Computed values

| compound | space group | functional | result | measured |
|---|---|---|---|---|
| Be1 H2 O5 P2 | No. 199 | r2SCAN+rVV10 | density 1.01 g cm⁻³; energy relative to competing phases 65 meV per atom; cohesion energy 4.89 eV per atom | - |
| cobalt dichloride (CoCl2) | No. 227 | r2SCAN+U | ΔEf -1.06 eV per atom | CoCl2 (CdCl2 type, R-3m): formation enthalpy -313 kJ/mol |
| Al1 Cl1 Se1 | No. 58 | r2SCAN+rVV10 | total magnetic moment per atom 0.00 μ_B/atom | - |
| Eu2 I6 Pb1 | No. 84 | r²SCAN | cell volume per atom 65.7 Å³ per atom | - |